{"compound": "WMo2AlN4", "space_group": "Cm", "system": "+2.25% biaxial strain in the (001) plane", "method": "LDA", "mean density of states in a window of roughly ±0.2 eV centred on E_F [states/eV per atom]": 0.385}
{"compound": "Y2Mn2O7", "space_group": "Fd-3m", "system": "-1.5% uniaxial strain along [001]", "method": "PBEsol", "calculated density [g cm⁻³]": 5.582, "average nearest-neighbor distance [Å]": 1.963, "shortest O–X distance (X in the first shell) [Å]": 1.898, "maximum first-shell bond length around oxygen [Å]": 2.129, "average transverse strain [%]": 0.439}
{"compound": "MnPTe3", "system": "atomically thin sheet, -1.5% biaxial strain in its plane", "method": "LDA", "work function Φ [eV]": 4.44}
{"compound": "cubic La4SbAs3", "space_group": "Pm-3m, cubic", "method": "PBE", "K_0 [GPa]": 62}
{"compound": "orthorhombic Nb5Ta3N8", "space_group": "Imm2, orthorhombic", "system": "-2.4% uniaxial strain along [001]", "method": "PBE", "maximum first-shell bond length around niobium [Å]": 2.228, "average transverse strain [%]": 0.598}
{"compound": "CoNiGeSi", "space_group": "P21", "system": "+2% biaxial strain in the (001) plane", "method": "PBE", "mean density of states in a window of roughly ±0.2 eV centred on E_F [states/eV per atom]": 0.512, "strain-induced change in total energy [meV per atom]": 6.427, "average in-plane normal stress (+ tensile, − compressive) [GPa]": 4.202}
{"compound": "Li2SrGeS4", "space_group": "I-42m", "system": "-1.6% biaxial strain in the (001) plane", "method": "PBE", "electron band mass [mₑ]": 0.41}
{"compound": "InAl2N3", "space_group": "P3m1", "method": "PBEsol", "calculated energy band gap [eV]": 1.14}
{"compound": "hexagonal InCu2Ag3", "space_group": "P-6m2, hexagonal", "system": "+3% biaxial strain in the (0001) plane", "method": "PET-OMat-S (machine-learned potential)", "strain-induced change in total energy [meV per atom]": 9.086, "average in-plane normal stress (+ tensile, − compressive) [GPa]": 2.231}
{"compound": "orthorhombic PbGaLu", "space_group": "Imma, orthorhombic", "method": "PBE", "mean density of states in a window of roughly ±0.2 eV centred on E_F [states/eV per atom]": 0.575}
{"compound": "orthorhombic BiAuH4", "space_group": "Cmmm, orthorhombic", "system": "at 4.5 GPa", "method": "PBE+D3(BJ)", "remark": "doubtful: the k-mesh, or the interpolation on it, may be too coarse", "mean density of states in a window of roughly ±0.2 eV centred on E_F [states/eV per atom]": 0.210}
{"compound": "trigonal Ga3NSb2", "space_group": "P3m1, trigonal", "method": "LDA", "mean density of states in a window of roughly ±0.2 eV centred on E_F [states/eV per atom]": 0.219}
{"compound": "trigonal Pb2SSe", "space_group": "P3m1, trigonal", "method": "PBE", "stiffness matrix element C44 [GPa]": 11.94}
{"compound": "cubic perovskite potassium tin iodide", "system": "at 4 GPa", "method": "LDA (VWN)", "calculated energy band gap [eV]": 0.00}
{"compound": "tetragonal Ta2Se5", "space_group": "I4/mmm, tetragonal", "method": "PBE", "ΔH_f [eV atom⁻¹]": -0.27}
{"compound": "hexagonal gallium(II) sulfide", "system": "+3% biaxial strain in the (0001) plane, other dimensions held", "method": "PBEsol+D3(BJ)", "strain-induced change in total energy [meV per atom]": 15.62, "average in-plane normal stress (+ tensile, − compressive) [GPa]": 4.023}
{"compound": "Sb4S3SeTe2", "system": "sheet, -1.2% uniaxial strain in its plane, at right angles to a shortest lattice vector", "method": "HSE06@PBE", "remark": "doubtful", "E_vac − E_CBM [eV]": 4.21}
{"compound": "hexagonal SnSiC2", "space_group": "P-6m2, hexagonal", "system": "on the lattice of GeSiC2", "method": "LDA", "remark": "doubtful: the gap is so narrow that the bands may be crossed or inverted", "calculated energy band gap [eV]": 0.05}
{"compound": "Hf2N", "space_group": "P42/mnm", "method": "revPBE+SOC", "mean density of states in a window of roughly ±0.2 eV centred on E_F [states/eV per atom]": 0.423}
{"compound": "trigonal WTaN2", "space_group": "P-3m1, trigonal", "method": "PBE", "atomic volume [Å³ per atom]": 10.6}
{"compound": "copper", "method": "PBE", "mean density of states in a window of roughly ±0.2 eV centred on E_F [states/eV per atom]": 0.305, "mean Fermi speed [10⁵ m/s]": 10.88, "shear modulus (VRH average) [GPa]": 49.79, "aggregate Young's modulus Y (VRH) [GPa]": 133.5, "stiffness matrix element C11 [GPa]": 173.4, "stiffness matrix element C12 [GPa]": 122.0, "experimental value": "shear modulus 45 GPa (fcc), Young's modulus 124 GPa (wire), C11 169 GPa (cubic, single crystal, 298 K, adiabatic), C12 125 GPa (single crystal, 0 K)"}
{"compound": "monoclinic zirconium disulfide", "space_group": "P2_1/c, monoclinic", "system": "-1.6% biaxial strain in the (010) plane", "method": "PET-OMAD-S (machine-learned potential)", "atomic volume [Å³ per atom]": 19.4}
{"compound": "trigonal TaW2", "space_group": "P-3m1, trigonal", "system": "on the lattice of W2Mo", "method": "PET-OMat-S (machine-learned potential)", "lowest zone-centre optic mode frequency (negative when imaginary) [cm^-1]": 150.8}
{"compound": "Mn2IrCo", "space_group": "C2/m", "system": "at 5 GPa", "method": "LDA", "remark": "not the ground state", "mean density of states in a window of roughly ±0.2 eV centred on E_F [states/eV per atom]": 1.544, "mean Fermi speed [10⁵ m/s]": 2.807, "largest atomic spin magnetic moment [μB]": 0.001}